Calculated properties

compound, space group, method, nearest neighbours (Er–Br) [Å], nearest neighbours (Cd–Br) [Å], nearest neighbours (Rb–Br) [Å]
trigonal RbErCdBr6, "P-31c, No. 163", r2SCAN+rVV10, 2.77, 2.78, 3.36